First-principles data

crystal	symmetry	method	remark	bulk modulus [GPa]
VTaNb₂N₄	P4/mmm, #123	SevenNet-0 (machine-learned potential)	-	201
MoSSe	P3̄m1, #164	PBE+D3(BJ)	-	59
Cu₂CdSiSe₄	I4̄, #82	PET-OMAD-S (machine-learned potential)	-	67
GeNbCSn	Pmm2, #25	PET-OMat-S (machine-learned potential)	doubtful: it relaxed to a cell whose proportions differ from the given one's by over 8%	79